Crystal & Space group & Case & Theory & Atomic volume [Å³/atom] \\
\hline
rhombohedral SnPb4S4Se & R-3m, no. 166 & +2% equibiaxial strain in (0001) & PBEsol & 26.3 \\
monoclinic ZrSeTe & C2/m, no. 12 & -0.8% [100] uniaxial strain & rVV10 & 28.8 \\